Q: What does PBEsol give for a (0 1 0)-oriented surface of Ti5TaN6 (space group C2/m) (9.0 Å film)?
A: The workfunction is 3.12 eV.